First-principles data

When the binding of C10H12N2O8⁴⁻ to [Sr(H2O)9]²⁺ in water to give [Sr(C10H12N2O8)(H2O)3]²⁻ and 6 H2O (ligand, in any protonation state: ethylenediaminetetraacetate) is calculated with ωB97M-V/SMD//B3LYP-D4 with no outer waters (remark: this method missed its lab check; the method's mean absolute error on like measurements is 9.3 log units), the binding constant expressed as log10 K at 25 °C is 25.8 and the standard Gibbs energy of reaction (Δ_rG°) at 25 °C is -147.2 kJ mol⁻¹.
When the solution-phase equilibrium C3H4N2 + [Hg(C3H4N2)(H2O)5]²⁺ ⇌ [Hg(C3H4N2)2(H2O)2]²⁺ + 3 H2O (solvent: water) (ligand, in any protonation state: imidazole) is calculated with DLPNO-CCSD(T)/CBS//B3LYP-D4 plus ωB97M-V/SMD solvation with no outer waters (remark: the same calculation in ωB97M-V/SMD missed its lab check; the method's mean absolute error on like measurements is 9.5 log units), the binding constant expressed as log10 K at 25 °C is 14.9.